Relaxed structures from a DFT study of SiMe3(NMe2) adsorbed on bare Cu(110)

They can include metastable forms and reference structures, such as a clean host or a free molecule. Learned potentials proposed many of the starting structures, and made any amorphous part.

A slab (C5Cu72H15NSi), relaxed in r2SCAN+rVV10 with the first 24 atoms held:
94
Lattice="10.07 0 0 0 10.6809 0 0 0 27" pbc="T T F"
Cu 1.259 1.78 5
Cu 3.776 1.78 5
Cu 6.294 1.78 5
Cu 8.811 1.78 5
Cu 1.259 5.34 5
Cu 3.776 5.34 5
Cu 6.294 5.34 5
Cu 8.811 5.34 5
Cu 1.259 8.901 5
Cu 3.776 8.901 5
Cu 6.294 8.901 5
Cu 8.811 8.901 5
Cu 0 0 6.259
Cu 2.518 0 6.259
Cu 5.035 0 6.259
Cu 7.553 0 6.259
Cu 0 3.56 6.259
Cu 2.518 3.56 6.259
Cu 5.035 3.56 6.259
Cu 7.553 3.56 6.259
Cu 0 7.121 6.259
Cu 2.518 7.121 6.259
Cu 5.035 7.121 6.259
Cu 7.553 7.121 6.259
Cu 1.258 1.78 7.506
Cu 3.777 1.779 7.506
Cu 6.299 1.77 7.506
Cu 8.808 1.769 7.51
Cu 1.258 5.34 7.507
Cu 3.778 5.34 7.507
Cu 6.295 5.341 7.505
Cu 8.811 5.34 7.504
Cu 1.258 8.901 7.503
Cu 3.777 8.901 7.506
Cu 6.299 8.909 7.508
Cu 8.807 8.911 7.507
Cu 10.067 7.123 8.75
Cu 0.001 -0.001 8.76
Cu 2.516 0.001 8.751
Cu 2.517 3.562 8.753
Cu 5.037 3.558 8.75
Cu 7.553 3.553 8.75
Cu 10.068 3.556 8.751
Cu 2.518 7.116 8.752
Cu 5.037 7.123 8.752
Cu 7.553 7.126 8.753
Cu 5.037 10.679 8.752
Cu 7.553 10.68 8.846
Cu 6.288 5.341 10.05
Cu 8.816 5.337 10.048
Cu 1.263 8.889 10.05
Cu 1.261 1.795 10.058
Cu 3.773 1.797 10.055
Cu 6.297 1.776 10.061
Cu 8.806 1.775 10.071
Cu 1.263 5.335 10.057
Cu 3.773 5.339 10.059
Cu 3.772 8.886 10.057
Cu 6.298 8.905 10.071
Cu 8.807 8.907 10.071
Cu 0.023 0.009 11.171
Cu 2.522 0.004 11.172
Cu 5.001 0.001 11.153
Cu 0 3.565 11.192
Cu 2.517 3.564 11.206
Cu 5.034 3.567 11.189
Cu 7.55 3.582 11.178
Cu 0.005 7.105 11.178
Cu 2.517 7.112 11.2
Cu 5.033 7.114 11.19
Cu 7.553 7.101 11.181
Cu 7.559 10.676 11.38
H 0.325 9.524 13.032
H 6.892 2.26 13.177
H 7.566 7.886 13.24
H 5.238 0.587 13.26
N 7.308 0.214 13.507
H 5.66 9.554 13.517
H 8.569 1.917 13.616
H 0.359 0.461 13.781
C 7.533 1.642 13.819
C 5.896 10.577 13.812
C 0.097 10.093 13.946
C 7.843 8.087 14.287
H 8.649 7.394 14.541
Si 8.404 9.849 14.486
H 0.775 9.709 14.716
H 5.666 0.028 14.879
H 7.289 1.867 14.865
H 6.978 7.845 14.908
C 8.271 10.354 16.285
H 8.72 0.65 16.474
H 7.242 10.376 16.649
H 8.812 9.624 16.893

A slab (C5Cu72H15NSi), relaxed in r2SCAN+rVV10 with the first 24 atoms held:
94
Lattice="10.07 0 0 0 10.6809 0 0 0 27" pbc="T T F"
Cu 1.259 1.78 5
Cu 3.776 1.78 5
Cu 6.294 1.78 5
Cu 8.811 1.78 5
Cu 1.259 5.34 5
Cu 3.776 5.34 5
Cu 6.294 5.34 5
Cu 8.811 5.34 5
Cu 1.259 8.901 5
Cu 3.776 8.901 5
Cu 6.294 8.901 5
Cu 8.811 8.901 5
Cu 0 0 6.259
Cu 2.518 0 6.259
Cu 5.035 0 6.259
Cu 7.553 0 6.259
Cu 0 3.56 6.259
Cu 2.518 3.56 6.259
Cu 5.035 3.56 6.259
Cu 7.553 3.56 6.259
Cu 0 7.121 6.259
Cu 2.518 7.121 6.259
Cu 5.035 7.121 6.259
Cu 7.553 7.121 6.259
Cu 1.259 1.78 7.505
Cu 3.78 1.791 7.509
Cu 6.289 1.79 7.506
Cu 8.811 1.781 7.507
Cu 1.259 5.34 7.503
Cu 3.78 5.33 7.507
Cu 6.289 5.332 7.508
Cu 8.811 5.34 7.506
Cu 1.26 8.901 7.508
Cu 3.777 8.901 7.504
Cu 6.293 8.9 7.506
Cu 8.81 8.901 7.507
Cu 5.034 0.007 8.75
Cu 2.519 0.003 8.751
Cu 7.55 0.002 8.751
Cu 0 3.56 8.751
Cu 2.515 3.561 8.76
Cu 5.033 3.561 8.846
Cu 7.55 3.561 8.752
Cu 2.52 7.117 8.75
Cu 5.033 7.115 8.753
Cu 7.549 7.117 8.752
Cu 10.068 7.125 8.752
Cu -0.001 10.678 8.753
Cu 3.771 8.903 10.048
Cu 6.299 8.9 10.05
Cu 1.254 1.765 10.057
Cu 3.778 1.784 10.069
Cu 6.289 1.784 10.06
Cu 8.812 1.763 10.055
Cu 3.779 5.333 10.071
Cu 6.287 5.334 10.072
Cu 1.253 5.353 10.05
Cu 8.813 5.355 10.057
Cu 1.253 8.904 10.057
Cu 8.813 8.901 10.059
Cu 2.49 3.552 11.17
Cu 7.582 3.559 11.155
Cu 10.061 3.556 11.172
Cu -0.001 7.128 11.201
Cu 2.513 7.134 11.179
Cu 5.036 7.14 11.18
Cu 7.554 7.126 11.191
Cu 2.515 10.675 11.191
Cu 5.035 10.658 11.177
Cu 7.552 10.674 11.19
Cu 10.069 10.676 11.205
Cu 5.02 3.562 11.379
H 2.11 4.646 13.075
H 5.684 1.284 13.166
H 4.675 6.387 13.218
H 7.317 2.967 13.264
N 5.244 3.324 13.506
H 6.883 4.676 13.53
H 3.999 1.607 13.59
C 5.029 1.891 13.806
H 2.14 3.002 13.764
C 6.653 3.65 13.818
C 2.369 4.053 13.965
C 4.613 6.126 14.286
Si 4.13 4.344 14.492
H 3.846 6.772 14.724
H 1.687 4.383 14.755
H 5.569 6.375 14.75
H 5.265 1.66 14.852
H 6.88 3.511 14.885
C 4.294 3.85 16.291
H 3.885 2.857 16.487
H 5.325 3.871 16.651
H 3.727 4.561 16.899

A slab (C5Cu72H15NSi), relaxed in r2SCAN+rVV10 with the first 24 atoms held:
94
Lattice="10.07 0 0 0 10.6809 0 0 0 27" pbc="T T F"
Cu 1.259 1.78 5
Cu 3.776 1.78 5
Cu 6.294 1.78 5
Cu 8.811 1.78 5
Cu 1.259 5.34 5
Cu 3.776 5.34 5
Cu 6.294 5.34 5
Cu 8.811 5.34 5
Cu 1.259 8.901 5
Cu 3.776 8.901 5
Cu 6.294 8.901 5
Cu 8.811 8.901 5
Cu 0 0 6.259
Cu 2.518 0 6.259
Cu 5.035 0 6.259
Cu 7.553 0 6.259
Cu 0 3.56 6.259
Cu 2.518 3.56 6.259
Cu 5.035 3.56 6.259
Cu 7.553 3.56 6.259
Cu 0 7.121 6.259
Cu 2.518 7.121 6.259
Cu 5.035 7.121 6.259
Cu 7.553 7.121 6.259
Cu 1.258 1.78 7.507
Cu 3.776 1.78 7.506
Cu 6.298 1.771 7.506
Cu 8.807 1.77 7.509
Cu 1.257 5.34 7.508
Cu 3.777 5.34 7.507
Cu 6.294 5.341 7.505
Cu 8.81 5.34 7.505
Cu 1.258 8.901 7.504
Cu 3.776 8.901 7.507
Cu 6.298 8.909 7.508
Cu 8.807 8.91 7.507
Cu 7.553 3.554 8.75
Cu 10.067 7.124 8.75
Cu 0.001 -0.001 8.757
Cu 2.516 0.001 8.752
Cu 5.036 -0.001 8.752
Cu 7.553 -0.001 8.845
Cu 2.517 3.562 8.753
Cu 5.036 3.558 8.751
Cu 10.067 3.557 8.751
Cu 2.517 7.117 8.752
Cu 5.037 7.124 8.752
Cu 7.552 7.126 8.754
Cu 6.287 5.341 10.049
Cu 8.815 5.336 10.048
Cu 1.261 8.889 10.05
Cu 1.26 1.794 10.061
Cu 3.772 1.796 10.056
Cu 6.296 1.777 10.06
Cu 8.806 1.776 10.069
Cu 1.263 5.335 10.056
Cu 3.773 5.338 10.058
Cu 3.77 8.887 10.058
Cu 6.298 8.906 10.071
Cu 8.806 8.908 10.07
Cu 0.022 0.01 11.169
Cu 2.516 0.004 11.178
Cu 4.999 -0.001 11.154
Cu 0 3.566 11.192
Cu 2.517 3.565 11.206
Cu 5.034 3.567 11.19
Cu 7.548 3.582 11.179
Cu 0.004 7.103 11.178
Cu 2.516 7.112 11.2
Cu 5.03 7.115 11.188
Cu 7.554 7.1 11.182
Cu 7.557 10.68 11.379
H 0.18 9.305 13.025
H 5.309 0.855 13.236
H 7.141 2.329 13.186
H 7.176 7.945 13.186
N 7.32 0.248 13.502
H 5.527 9.789 13.532
H 8.772 1.793 13.605
C 5.879 0.105 13.805
C 7.714 1.637 13.819
H 0.389 0.153 13.908
C 10.068 9.815 13.981
C 7.53 8.063 14.223
H 8.269 7.28 14.405
Si 8.278 9.749 14.476
H 0.601 9.29 14.729
H 5.663 0.28 14.869
H 7.506 1.883 14.868
H 6.674 7.88 14.878
C 8.158 10.223 16.285
H 8.695 0.466 16.507
H 7.13 10.333 16.633
H 8.617 9.43 16.882

A slab (C5Cu72H15NSi), relaxed in r2SCAN+rVV10 with the first 24 atoms held:
94
Lattice="10.07 0 0 0 10.6809 0 0 0 27" pbc="T T F"
Cu 1.259 1.78 5
Cu 3.776 1.78 5
Cu 6.294 1.78 5
Cu 8.811 1.78 5
Cu 1.259 5.34 5
Cu 3.776 5.34 5
Cu 6.294 5.34 5
Cu 8.811 5.34 5
Cu 1.259 8.901 5
Cu 3.776 8.901 5
Cu 6.294 8.901 5
Cu 8.811 8.901 5
Cu 0 0 6.259
Cu 2.518 0 6.259
Cu 5.035 0 6.259
Cu 7.553 0 6.259
Cu 0 3.56 6.259
Cu 2.518 3.56 6.259
Cu 5.035 3.56 6.259
Cu 7.553 3.56 6.259
Cu 0 7.121 6.259
Cu 2.518 7.121 6.259
Cu 5.035 7.121 6.259
Cu 7.553 7.121 6.259
Cu 1.259 1.78 7.505
Cu 3.777 1.78 7.508
Cu 6.299 1.771 7.508
Cu 8.807 1.772 7.509
Cu 1.257 5.34 7.507
Cu 3.778 5.341 7.508
Cu 6.294 5.341 7.508
Cu 8.811 5.34 7.507
Cu 1.259 8.902 7.505
Cu 3.776 8.902 7.508
Cu 6.299 8.909 7.508
Cu 8.807 8.91 7.506
Cu 0 0.002 8.751
Cu 2.518 0.001 8.755
Cu 5.037 -0.001 8.75
Cu 7.554 0.001 8.847
Cu 2.518 3.563 8.754
Cu 5.037 3.556 8.752
Cu 7.551 3.555 8.752
Cu 10.068 3.556 8.752
Cu 2.517 7.118 8.753
Cu 5.036 7.125 8.753
Cu 7.553 7.125 8.751
Cu 10.068 7.125 8.753
Cu 8.812 5.341 10.049
Cu 1.263 1.796 10.055
Cu 3.773 1.794 10.062
Cu 6.298 1.773 10.068
Cu 8.804 1.778 10.072
Cu 1.262 5.339 10.056
Cu 3.774 5.34 10.057
Cu 6.287 5.339 10.052
Cu 1.263 8.89 10.054
Cu 3.772 8.886 10.058
Cu 6.298 8.907 10.069
Cu 8.805 8.906 10.065
Cu 0.025 0.006 11.156
Cu 2.518 0 11.188
Cu 4.999 0.001 11.155
Cu 2.517 3.569 11.204
Cu 5.033 3.569 11.189
Cu 7.553 3.582 11.183
Cu 10.067 3.573 11.191
Cu 2.519 7.112 11.199
Cu 5.035 7.112 11.193
Cu 7.545 7.103 11.181
Cu 10.068 7.103 11.185
Cu 7.572 10.671 11.388
H 0.007 8.762 13.048
H 0.104 1.352 13.177
H 5.951 1.66 13.261
H 5.33 10.064 13.275
N 7.325 0.072 13.508
H 7.623 2.172 13.502
H 6.509 8.793 13.595
C 6.869 1.447 13.816
H 8.723 7.949 13.84
C 6.234 9.817 13.854
C 9.499 8.708 13.977
C 10.043 1.062 14.228
Si 8.812 10.368 14.464
H 0.954 0.742 14.592
H 9.759 1.962 14.78
H 0.102 8.357 14.765
H 6.665 1.573 14.888
H 5.972 9.878 14.918
C 8.348 10.28 16.278
H 7.75 9.398 16.512
H 7.809 0.481 16.631
H 9.269 10.211 16.864

A slab (C5Cu72H15NSi), relaxed in r2SCAN+rVV10 with the first 24 atoms held:
94
Lattice="10.07 0 0 0 10.6809 0 0 0 27" pbc="T T F"
Cu 1.259 1.78 5
Cu 3.776 1.78 5
Cu 6.294 1.78 5
Cu 8.811 1.78 5
Cu 1.259 5.34 5
Cu 3.776 5.34 5
Cu 6.294 5.34 5
Cu 8.811 5.34 5
Cu 1.259 8.901 5
Cu 3.776 8.901 5
Cu 6.294 8.901 5
Cu 8.811 8.901 5
Cu 0 0 6.259
Cu 2.518 0 6.259
Cu 5.035 0 6.259
Cu 7.553 0 6.259
Cu 0 3.56 6.259
Cu 2.518 3.56 6.259
Cu 5.035 3.56 6.259
Cu 7.553 3.56 6.259
Cu 0 7.121 6.259
Cu 2.518 7.121 6.259
Cu 5.035 7.121 6.259
Cu 7.553 7.121 6.259
Cu 1.259 1.78 7.502
Cu 3.776 1.781 7.506
Cu 6.294 1.781 7.513
Cu 8.812 1.781 7.505
Cu 1.259 5.34 7.502
Cu 3.776 5.34 7.506
Cu 6.294 5.34 7.51
Cu 8.812 5.34 7.507
Cu 1.259 8.902 7.507
Cu 3.778 8.901 7.507
Cu 6.294 8.902 7.51
Cu 8.811 8.901 7.506
Cu 0.001 3.562 8.767
Cu 2.517 3.562 8.766
Cu 5.034 3.562 8.758
Cu 7.553 3.562 8.758
Cu -0.001 7.122 8.753
Cu 2.518 7.122 8.754
Cu 5.037 7.121 8.757
Cu 7.552 7.121 8.757
Cu 2.519 10.679 8.758
Cu 5.035 10.679 8.758
Cu 7.553 10.68 8.757
Cu 10.069 10.679 8.764
Cu 1.259 1.779 10.054
Cu 3.781 1.78 10.056
Cu 6.294 1.78 10.067
Cu 8.807 1.781 10.056
Cu 1.26 5.348 10.052
Cu 3.78 5.347 10.059
Cu 6.294 5.347 10.065
Cu 8.808 5.347 10.06
Cu 1.259 8.896 10.062
Cu 3.78 8.894 10.062
Cu 6.293 8.893 10.066
Cu 8.807 8.894 10.06
Cu 2.523 3.566 11.196
Cu 5.043 3.564 11.192
Cu 7.547 3.564 11.194
Cu 10.066 3.568 11.199
Cu 0.001 7.121 11.197
Cu 2.517 7.121 11.198
Cu 5.034 7.119 11.206
Cu 7.553 7.12 11.206
Cu 2.524 10.675 11.186
Cu 5.04 10.677 11.195
Cu 7.542 10.676 11.19
Cu 10.066 10.671 11.196
H 9.756 0.829 13.125
H 2.628 3.444 13.125
H 10.061 3.495 13.176
H 3.068 0.622 13.347
H 9.988 9.952 13.958
C 9.865 0.346 14.113
C 2.521 3.45 14.254
C 0.136 3.494 14.299
C 2.853 0.299 14.378
H 2.768 9.89 14.368
H 2.528 4.506 14.54
H 8.915 0.499 14.632
H 3.418 2.966 14.639
H 0.174 4.548 14.589
N 1.325 2.792 14.683
H 9.308 3.039 14.718
H 3.73 0.556 14.979
Si 1.273 1.072 15.006
C 1.094 0.765 16.838
H 1.021 10.377 17.054
H 0.193 1.246 17.229
H 1.948 1.163 17.391

A slab (C5Cu72H15NSi), relaxed in rev-vdW-DF2 with the first 24 atoms held:
94
Lattice="10.204 0 0 0 10.8229 0 0 0 27.3591" pbc="T T F"
Cu 1.276 1.804 5.066
Cu 3.826 1.804 5.066
Cu 6.378 1.804 5.066
Cu 8.928 1.804 5.066
Cu 1.276 5.411 5.066
Cu 3.826 5.411 5.066
Cu 6.378 5.411 5.066
Cu 8.928 5.411 5.066
Cu 1.276 9.019 5.066
Cu 3.826 9.019 5.066
Cu 6.378 9.019 5.066
Cu 8.928 9.019 5.066
Cu 0 0 6.342
Cu 2.551 0 6.342
Cu 5.102 0 6.342
Cu 7.653 0 6.342
Cu 0 3.607 6.342
Cu 2.551 3.607 6.342
Cu 5.102 3.607 6.342
Cu 7.653 3.607 6.342
Cu 0 7.216 6.342
Cu 2.551 7.216 6.342
Cu 5.102 7.216 6.342
Cu 7.653 7.216 6.342
Cu 1.277 1.802 7.61
Cu 3.827 1.802 7.61
Cu 6.383 1.793 7.611
Cu 8.924 1.793 7.61
Cu 1.275 5.412 7.609
Cu 3.828 5.412 7.609
Cu 6.378 5.412 7.606
Cu 8.93 5.412 7.606
Cu 1.276 9.022 7.609
Cu 3.827 9.022 7.609
Cu 6.383 9.031 7.611
Cu 8.924 9.031 7.611
Cu 0 0 8.865
Cu 2.552 0.001 8.872
Cu 5.104 0 8.866
Cu 0 3.601 8.864
Cu 2.552 3.608 8.868
Cu 5.104 3.601 8.864
Cu 7.654 3.6 8.862
Cu 2.552 7.215 8.868
Cu 5.106 7.225 8.865
Cu 7.654 7.225 8.862
Cu 10.202 7.224 8.865
Cu 7.654 0 8.97
Cu 1.281 1.816 10.195
Cu 3.824 1.815 10.195
Cu 6.384 1.798 10.202
Cu 8.925 1.798 10.2
Cu 1.282 5.409 10.185
Cu 3.824 5.409 10.185
Cu 6.372 5.409 10.172
Cu 8.936 5.409 10.171
Cu 1.282 9.008 10.191
Cu 3.823 9.008 10.192
Cu 6.388 9.032 10.214
Cu 8.921 9.032 10.213
Cu 0.001 3.621 11.336
Cu 5.104 3.621 11.337
Cu 7.654 3.634 11.326
Cu 0.003 7.199 11.33
Cu 5.101 7.201 11.331
Cu 7.655 7.186 11.316
Cu 0.036 10.821 11.307
Cu 5.07 10.819 11.308
Cu 2.553 0 11.351
Cu 2.553 3.615 11.355
Cu 2.552 7.206 11.351
Cu 7.657 0.007 11.567
H 6.077 8.475 13.3
H 9.36 8.538 13.288
H 6.416 2.096 13.364
H 8.812 2.155 13.353
N 7.658 0.405 13.71
H 5.533 0.614 13.798
H 9.77 0.722 13.784
C 6.441 1.201 14.009
C 8.835 1.262 14
C 6.171 8.705 14.376
C 9.273 8.779 14.362
H 5.244 9.205 14.695
H 10.18 9.329 14.657
Si 7.701 9.718 14.728
H 6.237 7.747 14.916
H 9.264 7.826 14.916
H 6.422 1.533 15.064
H 8.843 1.597 15.055
C 7.7 10.207 16.547
H 6.799 10.766 16.838
H 8.581 10.803 16.828
H 7.722 9.287 17.153

A slab (C5Cu72H15NSi), relaxed in vdW-DF2 with the first 24 atoms held:
94
Lattice="10.6168 0 0 0 11.2608 0 0 0 28.4661" pbc="T T F"
Cu 1.327 1.877 5.271
Cu 3.981 1.877 5.271
Cu 6.636 1.877 5.271
Cu 9.289 1.877 5.271
Cu 1.327 5.63 5.271
Cu 3.981 5.63 5.271
Cu 6.636 5.63 5.271
Cu 9.289 5.63 5.271
Cu 1.327 9.384 5.271
Cu 3.981 9.384 5.271
Cu 6.636 9.384 5.271
Cu 9.289 9.384 5.271
Cu 0 0 6.599
Cu 2.655 0 6.599
Cu 5.308 0 6.599
Cu 7.963 0 6.599
Cu 0 3.753 6.599
Cu 2.655 3.753 6.599
Cu 5.308 3.753 6.599
Cu 7.963 3.753 6.599
Cu 0 7.508 6.599
Cu 2.655 7.508 6.599
Cu 5.308 7.508 6.599
Cu 7.963 7.508 6.599
Cu 1.326 1.875 7.924
Cu 3.98 1.875 7.923
Cu 6.642 1.864 7.927
Cu 9.281 1.863 7.927
Cu 1.325 5.632 7.924
Cu 3.981 5.631 7.924
Cu 6.634 5.631 7.92
Cu 9.29 5.631 7.92
Cu 1.326 9.387 7.923
Cu 3.98 9.386 7.923
Cu 6.642 9.398 7.928
Cu 9.281 9.399 7.929
Cu 2.652 0 9.22
Cu 5.309 0 9.21
Cu 10.612 0 9.213
Cu 5.308 3.746 9.213
Cu 7.96 3.745 9.209
Cu 10.613 3.746 9.213
Cu 2.652 3.755 9.218
Cu 2.651 7.506 9.217
Cu 5.311 7.518 9.213
Cu 7.96 7.518 9.209
Cu 10.61 7.518 9.213
Cu 7.96 0 9.341
Cu 1.329 1.891 10.623
Cu 3.971 1.891 10.623
Cu 6.638 1.863 10.636
Cu 9.278 1.863 10.637
Cu 1.328 5.628 10.617
Cu 3.974 5.628 10.618
Cu 6.625 5.628 10.601
Cu 9.293 5.627 10.601
Cu 1.327 9.37 10.62
Cu 3.969 9.367 10.618
Cu 6.645 9.405 10.653
Cu 9.272 9.408 10.656
Cu 0.04 0.001 11.746
Cu 5.254 11.254 11.737
Cu 2.651 3.762 11.796
Cu 5.308 3.762 11.776
Cu 7.958 3.775 11.761
Cu 10.612 3.762 11.775
Cu 2.649 7.497 11.793
Cu 5.303 7.497 11.767
Cu 7.96 7.48 11.751
Cu 10.612 7.495 11.768
Cu 2.648 11.259 11.789
Cu 7.954 0.012 12.04
H 9.702 8.989 13.939
H 6.606 2.071 14.002
H 9.003 2.219 13.992
H 6.418 8.828 13.964
N 7.913 0.424 14.37
H 5.776 0.566 14.412
H 10.013 0.839 14.428
C 6.645 1.185 14.64
C 9.07 1.343 14.642
C 6.501 9.088 15.023
C 9.617 9.258 14.995
H 5.566 9.568 15.324
H 10.501 9.845 15.263
Si 8.009 10.16 15.377
H 6.585 8.152 15.586
H 9.652 8.33 15.575
H 6.587 1.514 15.686
H 9.073 1.689 15.684
C 8 10.626 17.217
H 7.091 11.156 17.51
H 8.857 11.245 17.495
H 8.051 9.712 17.817
